crystal; symmetry; system; method; remark; result
TiNb2Sb; P42/mmc; -; HSE06; -; density of states within about 0.4 eV of the Fermi energy 0.794 states/eV per atom
MgZnGa6; P4/mmm; -; PBEsol; -; density of states within about 0.4 eV of the Fermi energy 0.365 states/eV per atom
Ni3Pt2Fe3; Pmmm, no. 47; V_Fe^0 (site 1 of 3), 32-atom cell; PBEsol; -; "density of states within about 0.4 eV of the Fermi energy 0.889 states/eV per atom; spin polarization near the Fermi level -34.68 %; net spin magnetization integrated over the cell 41.87 μB; maximum local spin moment 2.976 μB"
Ba3Hf2InO9; P-3m1; -; r²SCAN+D3(BJ)-ATM; -; density of states within about 0.4 eV of the Fermi energy 0.709 states/eV per atom
Mg14AlSn; P312; neutral Mg vacancy (next to 2 Al and 10 Mg), 48-atom cell; HSE06; -; density of states within about 0.4 eV of the Fermi energy 0.388 states/eV per atom
K3Sb2; C2/c, no. 15; Ca_K (14-fold site), 1 in 18; MS0; doubtful: the average over energy may be far from the value at the Fermi level itself, and can even change the other way; density of states within about 0.4 eV of the Fermi energy 0.611 states/eV per atom
FeMn2Sr3O9; P3m1, no. 156; Sc_Sr (site 2 of 3), 1 in 9; r²SCAN-L; -; "density of states within about 0.4 eV of the Fermi energy 0.157 states/eV per atom; spin polarization near the Fermi level 68.68 %; net spin magnetization integrated over the cell 13 μB; maximum local spin moment 3.259 μB"
TiNb3Hf3C7; Cm, no. 8; V_C^0 (site 2 of 7), 42-atom cell; PBEsol; -; density of states within about 0.4 eV of the Fermi energy 0.244 states/eV per atom
Ni2Ti3Si4; C2/m, no. 12; Co_Ni, 1 in 8; LDA; -; density of states within about 0.4 eV of the Fermi energy 0.587 states/eV per atom
Mn3Y3S8; R-3m, no. 166; Ni_Mn (4-fold site), 1 in 6; PBEsol; "not the ground state; doubtful"; "density of states within about 0.4 eV of the Fermi energy 0.327 states/eV per atom; spin polarization near the Fermi level 11.45 %; net spin magnetization integrated over the cell 23.11 μB"
Cr3Si-type triniobium aluminide; -; Pb_Al, 1 in 8; OFR2; -; density of states within about 0.4 eV of the Fermi energy 1.227 states/eV per atom
Cu4U3Ge4; C2/m, no. 12; Pb_Ge (6-fold site), 1 in 12; PBEsol+SOC; -; "density of states within about 0.4 eV of the Fermi energy 1.505 states/eV per atom; net spin magnetization integrated over the cell 18.66 μB; maximum local spin moment 1.916 μB; largest magnitude of the atomic orbital moment μL 2.374 μB"
ReWCr10; P-1; -; rev-vdW-DF2; -; density of states within about 0.4 eV of the Fermi energy 0.905 states/eV per atom
Pt4NiCuAl9; P1; -; optB88-vdW; -; density of states within about 0.4 eV of the Fermi energy 0.466 states/eV per atom
Zr2Pd9Zn; P4/mmm; -; HSE06; -; density of states within about 0.4 eV of the Fermi energy 0.288 states/eV per atom
Ir8SeO15; R3; -; PBEsol; -; density of states within about 0.4 eV of the Fermi energy 0.561 states/eV per atom
WTiMo2Te8; P1; neutral Te vacancy (site 2 of 8), 24-atom cell; rev-vdW-DF2; -; density of states within about 0.4 eV of the Fermi energy 0.229 states/eV per atom
Bi2AuY; P4/mmm, no. 123; V_Au^0, 32-atom cell; r²SCAN; -; density of states within about 0.4 eV of the Fermi energy 0.452 states/eV per atom
IrNi2Sb6; P-31m; -; PBEsol; -; density of states within about 0.4 eV of the Fermi energy 0.331 states/eV per atom
Al4Cu2Rh; Cmmm, no. 65; Ag_Cu, 1 in 8; HSE06; -; density of states within about 0.4 eV of the Fermi energy 0.187 states/eV per atom
Ni2MgP2; I4/mmm, no. 139; Pt_Ni, 1 in 10; HSE06; -; density of states within about 0.4 eV of the Fermi energy 0.297 states/eV per atom
Nb2WSi6; C222; Al substituting for Si (next to 2 Nb, 9 Si and 3 W), 4.17% Al; r²SCAN+SOC; -; density of states within about 0.4 eV of the Fermi energy 0.294 states/eV per atom
PtTiSTe3; P3m1, no. 156; V_Te^0 (site 2 of 3), 24-atom cell; rVV10; -; "density of states within about 0.4 eV of the Fermi energy 0.757 states/eV per atom; spin polarization near the Fermi level 12.18 %; net spin magnetization integrated over the cell 0.549 μB; maximum local spin moment 0.193 μB"
delafossite CoPdO2; -; W_Co, 14.3% W; optB86b-vdW; -; density of states within about 0.4 eV of the Fermi energy 0.487 states/eV per atom